crystal & space group & case & method & calculated lowest direct band-gap energy E$_{dir}$ [eV] \\
\hline
ordered MoS$_{0.5}$Se$_{1.5}$ & P3m1, trigonal & +3.6% uniaxial strain along [0001] & HSE & 1.394 \\